When Pd<sub>4</sub>Cu<sub>3</sub>InSn in Cm is calculated with HSEsol, the calculated electronic band gap is 0.00 eV.

We ran rSCAN on Sn<sub>3</sub>Si<sub>5</sub>CGe<sub>7</sub> in Cm and found that its D(E) averaged from about 0.4 eV below to about 0.4 eV above E<sub>F</sub> is 0.075 states/eV per atom.

When the (101) surface of Ir4CuAl5 in P4/mmm (8.8 Å film) is calculated with HSE06, the D(E) averaged from about 0.2 eV below to about 0.2 eV above E<sub>F</sub> is 0.296 states/eV per atom.

We ran EAM (force field) on the (001) surface of Ti2TaCo3 in Imma (17.6 Å film) and found that its surface energy γ is 2.11 J m-2.

We ran r2SCANh on AlB<sub>2</sub>P<sub>3</sub> in Pmm2 and found that its calculated widest gap in the density of states around E<sub>F</sub> is 1.206 eV and its calculated energy gap between occupied and unoccupied states is 1.206 eV.

When Ni<sub>3</sub>Co<sub>4</sub>Ru in P4/mmm is calculated with SOGGA, the D(E) averaged from about 0.4 eV below to about 0.4 eV above E<sub>F</sub> is 1.428 states/eV per atom, the spin polarization P close to the Fermi level is -32.01 % and the largest atomic spin magnetic moment is 1.348 Bohr magnetons.

We ran r2SCAN+rVV10 on the (100) surface of LaCoSb2 in P4/nmm (10.9 Å film) (remark: doubtful: it includes the strain energy of another functional's geometry) and found that its surface energy γ is 1.14 J m-2.

When ZrPt<sub>2</sub>S<sub>6</sub> in C2/m is calculated with r2SCAN+D3(BJ)+SOC, the calculated lowest direct band-gap energy E<sub>dir</sub> is 1.310 eV.

When the (010) surface of lanthanum indate (LaInO<sub>3</sub>) in P2<sub>1</sub>/m (8.2 Å film) is calculated with HSE06, the EA is 2.13 eV.

We ran MS-PBEl on Bi incorporated on the W sublattice (BiW) (site 1 of 3) in W<sub>2</sub>SeTe<sub>3</sub> in P-6m2 (1 in 12) (remark: doubtful: the moment doesn't fit the electron count, so bands are partly filled on this k-mesh) and found that its total spin moment m<sub>s</sub> of the cell is 0.655 Bohr magnetons and its largest atomic spin magnetic moment is 0.225 Bohr magnetons.

We ran HSE12s on NiCu<sub>3</sub> in Pmmn and found that its D(E) averaged from about 0.2 eV below to about 0.2 eV above E<sub>F</sub> is 0.245 states/eV per atom.

When the (110) surface of USeTe in Pnma (3.7 Å film) is calculated with PBEsol+SOC, the magnetic moment is 0.54 μ_B/atom.

When Mo4Rh8CoNi3 in Cm is calculated with r²SCAN, the average distance from Co to its 12 nearest neighbors is 2.654 Å and the average distance from Ni to its 12 nearest neighbors is 2.655 Å.

We ran HSE06 on Y<sub>5</sub>ScN<sub>6</sub> in C2/m and found that its V/N is 14.0 Å^3/atom.

We ran N12 on the (101) surface of Sr<sub>2</sub>Cu in I4/mcm (10.3 Å film) (remark: doubtful: the cells may differ in a second way, such as a distortion that only some of them made, so their differences needn't come from the stated change) and found that its work function Φ is 2.32 eV.

We ran r²SCAN on Ca<sub>5</sub>Mg<sub>4</sub>Al in P4/mmm and found that its D(E) averaged from about 0.4 eV below to about 0.4 eV above E<sub>F</sub> is 0.698 states/eV per atom.